| compound | system | functional | remark | result |
|---|---|---|---|---|
| clean (0001) surface of ruthenium | Cl atom (bonded to Si) of intact adsorbed SiMeCl3, adsorption density 0.99 nm⁻² | r²SCAN ΔSCF on r²SCAN+rVV10 geometries | not checked against measurements; at best metastable, as a reacted form is lower; the hole is probably overscreened in this small cell; a charge-transfer final state, so the main line may lie higher | core-level Cl 2p3/2 binding-energy shift (relative to Cl bonded to Si in gaseous SiMeCl3, after adding the adsorbate-free surface's work function) -0.50 eV; final-state (screening) part of the Cl 2p3/2 shift (relative to Cl bonded to Si in gaseous SiMeCl3, after adding the adsorbate-free surface's work function) -1.79 eV |
| pristine Si0.5Ge0.5(100) with buckled dimers in a p(2×2) arrangement | Cl atom (bonded to Hf, and to Si of the surface; one of 2 alike) of intact adsorbed HfCl4, adsorption density 0.82 nm⁻² | HSE06 ΔSCF on r²SCAN+rVV10 geometries | not checked against measurements; one random arrangement of the alloy | Cl 2p3/2 core-electron binding energy shift (ΔCEBE) relative to Cl bound to Hf in an isolated HfCl4 molecule -1.46 eV |
| (3OH + H2O)/AlN(0001) with one adsorbate on each top-layer Al | Cl atom (no bond to the surface; accepting 3 H bonds from O) of reacted HCl (split into Cl (with no bond to the surface) and H (on O)), adsorption density 1.00 nm⁻² | PBEsol ΔSCF on r²SCAN+rVV10 geometries | not checked against measurements; the slab has an unscreened polarization field; the surface is metastable, as it has a lower form; other products may be lower | Cl 2p3/2 core-electron binding energy shift (ΔCEBE) relative to Cl bound to H in an isolated HCl molecule -4.68 eV |
| pristine am-Al2O3 surface | Cl atom (bonded to Al of the surface) of reacted SiMe3Cl (split into C3H9Si (on O) and Cl (on Al)), adsorption density 0.90 nm⁻² | r²SCAN ΔSCF on r²SCAN+rVV10 geometries | not checked against measurements; one small patch, and a learned potential made the glass; other products may be lower | Cl 2p3/2 core-electron binding energy (CEBE) shift referenced to Cl attached to Si in an isolated Si(CH3)3Cl molecule -0.91 eV; initial-state part of the Cl 2p3/2 shift (relative to Cl bonded to Si in gaseous SiMe3Cl) -0.11 eV; final-state (screening) part of the Cl 2p3/2 shift (relative to Cl bonded to Si in gaseous SiMe3Cl) -0.80 eV |
| clean (10-10) surface of wurtzite ZnO | Cl atom (in Cl3Si; bonded to Si, and to Zn of the surface; Cl-Si 2.10 Å, Cl-surface Zn 2.56 Å) of the adsorbed product of the step Si2Cl6 → SiCl3* + SiCl3* (SiCl3 = trichlorosilyl), adsorption density 0.75 nm⁻² | r²SCAN ΔSCF on r²SCAN+rVV10 geometries | not checked against measurements; the product may have lower forms | Cl 2p3/2 core-electron binding energy shift (ΔCEBE) relative to Cl bound to Si in an isolated Si2Cl6 molecule -0.71 eV; ΔBE_initial(Cl 2p3/2) vs. Cl bonded to Si in Si2Cl6(g) 0.54 eV; final-state component ΔE_final of the Cl 2p3/2 shift from Cl bonded to Si in Si2Cl6 gas -1.25 eV |
| clean (110) surface of tungsten | Cl atom (in AlCl2; bonded to Al, and to W of the surface) of the adsorbed product of the step AlCl3 → AlCl2* + Cl*, adsorption density 0.88 nm⁻² | PBEsol ΔSCF on r²SCAN+rVV10 geometries | not checked against measurements; the product may have lower forms | Cl 2p3/2 binding energy shift relative to Cl bonded to Al in gas-phase AlCl3 (work function of the adsorbate-free surface added) -2.91 eV |
| clean anatase TiO2(101) | Cl atom (bonded to Ta; 4.2 Å above the adsorbate-free surface's top heavy atom) of intact adsorbed TaCl5, adsorption density 0.86 nm⁻² | HSE06 ΔSCF on r²SCAN+rVV10 geometries | not checked against measurements | core-level Cl 2p3/2 binding-energy shift relative to Cl bonded to Ta in gaseous TaCl5, a mean over 5 such atoms -2.08 eV |
| Ir(111), with a quarter layer of O in fcc hollows (2×2) | Cl atom (bonded to Mo, and to Ir of the surface; Cl-Mo 2.64 Å, Cl-surface Ir 2.43 Å) of intact adsorbed MoOCl4, coverage 0.98 per nm² | r²SCAN ΔSCF on r²SCAN+rVV10 geometries | not checked against measurements; at best metastable, as a reacted form is lower | Cl 2p3/2 binding energy shift relative to Cl bonded to Mo in gas-phase MoOCl4 (work function of the adsorbate-free surface added) -2.27 eV; Cl 2p3/2 BE shift, initial-state part (adsorbate-free surface WF added, reference: Cl bonded to Mo in gas-phase MoOCl4) 0.12 eV; electronic relaxation part of the work-function-corrected chlorine 2p3/2 XPS shift vs. Cl attached to Mo in MoOCl4 vapour (Φ of the adsorbate-free surface added) -2.39 eV |
| silanol-terminated SiO2 (α-cristobalite, (101) face) with 4.9 single ≡Si–OH sites per nm² | Cl atom (in C6H18ClInSbSi2; bonded to In; accepting an H bond from O) of the adsorbed product of the step O-InCl2* + Sb(SiMe3)3 → O-InCl(Sb(SiMe3)2)* + SiMe3Cl (earlier: InCl3 monomer binds at O-H and loses Cl as HCl), adsorption density 0.61 nm⁻² | PBEsol ΔSCF on r²SCAN+rVV10 geometries | not checked against measurements; the product may have lower forms; less sure, as electrons probably drifted into a level that the hole pulls down | Cl 2p3/2 core-electron binding energy shift (ΔCEBE) relative to Cl bound to In in an isolated InCl3 molecule -1.54 eV |
| bare Cu2O(111) surface | Cl atom (bonded to Cu of the surface) of reacted Si(nPr)Cl3 (split into C3H7Cl2Si (on Cu and O) and Cl (on Cu)), adsorption density 0.81 nm⁻² | PBEsol ΔSCF on r²SCAN+rVV10 geometries | not checked against measurements; another termination may be more stable; the surface is metastable, as it has a lower form; includes a rearrangement of the slab; other products may be lower | Cl 2p3/2 core-level shift relative to Cl bonded to Si in gas-phase Si(nPr)Cl3 -2.93 eV |
| bare monoclinic HfO2(001) | Cl atom (bonded to Ti, and to 2 Hf of the surface) of intact adsorbed TiCl4, coverage 0.95 per nm² | r²SCAN ΔSCF on r²SCAN+rVV10 geometries | not checked against measurements; the surface is metastable, as it has a lower form; at best metastable, as a reacted form is lower | Cl 2p3/2 core-electron binding energy shift (ΔCEBE) relative to Cl bound to Ti in an isolated TiCl4 molecule -1.11 eV; ΔBE_initial(Cl 2p3/2) vs. Cl bonded to Ti in TiCl4(g) 0.04 eV; final-state component ΔE_final of the Cl 2p3/2 shift from Cl bonded to Ti in TiCl4 gas -1.15 eV |
| bare diamond(100), with symmetric dimers (2×1) | Cl atom (bonded to Mo) of intact adsorbed MoO2Cl2, coverage 0.99 per nm² | HSE06 ΔSCF on r²SCAN+rVV10 geometries | not checked against measurements; partly dissociated, with a bond stretched by over 18% | Cl 2p3/2 core-electron binding energy shift (ΔCEBE) relative to Cl bound to Mo in an isolated MoO2Cl2 molecule -3.06 eV |
| bare (111) surface of cubic bixbyite Y2O3 | Cl atom (in Cl3Hf; bonded to Hf, and to Y of the surface; one of 2 alike) of reacted HfCl4 (split into Cl3Hf (on O and Y) and Cl (on Y)), adsorption density 0.52 nm⁻² | HSE06 ΔSCF on r²SCAN+rVV10 geometries | not checked against measurements; other products may be lower | Cl 2p3/2 core-electron binding energy shift (ΔCEBE) relative to Cl bound to Hf in an isolated HfCl4 molecule -3.27 eV |
| bare C54-phase TiSi2(001) | Cl atom (bonded to Mo) of intact adsorbed MoCl5, adsorption density 0.64 nm⁻² | r²SCAN ΔSCF on r²SCAN+rVV10 geometries | not checked against measurements; the thin slab distorts; the surface is metastable, as it has a lower form; at best metastable, as a reacted form is lower; a charge-transfer final state, so the main line may lie higher | Cl 2p3/2 binding energy shift relative to Cl bonded to H in gas-phase HCl (work function of the adsorbate-free surface added) -6.57 eV; electronic relaxation part of the work-function-corrected chlorine 2p3/2 XPS shift vs. Cl attached to H in HCl vapour (Φ of the adsorbate-free surface added) -3.65 eV |
| beta-Ga2O3 (010) (clean surface) | Cl atom (in Cl3Hf; bonded to Hf) of reacted HfCl4 (split into Cl3Hf (on Ga and O) and Cl (on Ga)), adsorption density 0.73 nm⁻² | HSE06 ΔSCF on r²SCAN+rVV10 geometries | not checked against measurements; the surface is metastable, as it has a lower form; other products may be lower | Cl 2p3/2 core-electron binding energy shift (ΔCEBE) relative to Cl bound to Hf in an isolated HfCl4 molecule -2.43 eV |
| sphalerite-type ZnS(110) with one H2S for each top-layer Zn, one third of them dissociated into SH and H | Cl atom (bonded to Zn of the surface; accepting 2 H bonds from S) of reacted HCl (split into Cl (on Zn) and H (on S)), adsorption density 0.82 nm⁻² | PBEsol ΔSCF on r²SCAN+rVV10 geometries | not checked against measurements; the surface is metastable, as it has a lower form; other products may be lower | Cl 2p3/2 core-electron binding energy shift (ΔCEBE) relative to Cl bound to H in an isolated HCl molecule -4.48 eV |
| clean (111) surface of silver | Cl atom (bonded to 3 Ag of the surface) of the adsorbed product of the step MoO2Cl2 → MoO2Cl* + Cl*, adsorption density 0.87 nm⁻² | PBEsol ΔSCF on r²SCAN+rVV10 geometries | not checked against measurements; the product may have lower forms | Cl 2p3/2 binding energy shift relative to Cl bonded to Mo in gas-phase MoO2Cl2 (work function of the adsorbate-free surface added) -4.29 eV |
| unpassivated germanium (100) in the p(2×2) tilted-dimer structure | Cl atom (bonded to B, and to Ge of the surface) of intact adsorbed BCl3, adsorption density 0.78 nm⁻² | HSE06 ΔSCF on r²SCAN+rVV10 geometries | not checked against measurements; partly dissociated, with a bond stretched by over 18%; at best metastable, as a reacted form is lower | Cl 2p3/2 core-electron binding energy shift (ΔCEBE) relative to Cl bound to B in an isolated BCl3 molecule -3.38 eV |
| bare β-Si3N4(0001) | Cl atom (bonded to Si; Cl-Si 2.09 Å; one of 2 alike) of intact adsorbed Si2Cl6, coverage 0.67 per nm² | HSE06 ΔSCF on r²SCAN+rVV10 geometries | not checked against measurements; the surface is metastable, as it has a lower form; partly dissociated, with a bond stretched by over 18%; at best metastable, as a reacted form is lower | Cl 2p3/2 core-electron binding energy shift (ΔCEBE) relative to Cl bound to Si in an isolated Si2Cl6 molecule -1.73 eV |